formula & symmetry & case & experiment & method & remark & result \\
\hline
Ac2AgS & Cmcm & - & - & r²SCAN+rVV10 & - & density 8.18 g/cm³; energy above competing phases 37 meV/atom; cohesive energy 4.74 eV/atom; states at Fermi level 0.57 per eV per atom \\
ScNiC$_{2}$ & P4/nmm, #129 & (001) face & - & the study of adsorption in HSE06+D4 (starting from r²SCAN's structures) & - & adsorption energy of H by HSE06+D4 -0.23 eV; adsorption energy of CO by HSE06+D4 -0.91 eV; adsorption energy of H less that of CO by HSE06+D4 0.68 eV \\
Fe$_{5}$Co$_{2}$Al & Pmma, #51 & - & - & r2SCAN & - & largest atomic moment 2.96 μB; magnetisation 2.12 T; size of the spin polarisation at Fermi level 16 %; lead of parallel spins over the best other order 25 meV per magnetic atom \\
TaFeRuAl & F$\bar{4}$3m, #216 & (111) face, ISPIN = 1 & - & r2SCAN & may be polar & surface energy 3.6 J/m2 \\
Hg2Ir2O7 & Fd-3m & neutral O vacancy & - & r2SCAN & - & change of the net moment by a vacancy -6.52 μB \\
La$_{16}$Rh$_{15}$In$_{8}$B & Imm2, #44 & - & - & PBEsol & - & bulk modulus 86 GPa \\
LaAgO$_{2}$ & R$\bar{3}$m, #166 & - & - & r²SCAN, without spin-orbit coupling, at 300 K & - & density-of-states mass of the electrons 0.82 mₑ; density-of-states mass of the holes 17.98 mₑ \\
Cu$_{2}$MgGeO$_{4}$ & P2/c, #13 & - & - & r2SCAN & - & formation energy -1.7 eV/atom \\
BaSi7P10 & P1 & (010) surface & - & r²SCAN+rVV10 & may be polar & surface energy 1.0 J/m2 \\
Be$_{3}$SeS$_{2}$ & Pmn2$_{1}$, #31 & - & - & HSE06 & - & calculated band gap 3.1 eV \\
NaNbO$_{3}$ & P2/c, #13 & - & NaNbO3 (lueshite, Pbcm): density 4.575 g/cm³ (X-ray density) & r2SCAN & - & density 3.99 g/cm³; cohesive energy 5.89 eV/atom \\
Al$_{8}$Cr$_{7}$Se$_{20}$ & R3m, #160 & - & - & r²SCAN+rVV10 & the magnetic order is undecided & largest atomic moment 3.58 μB \\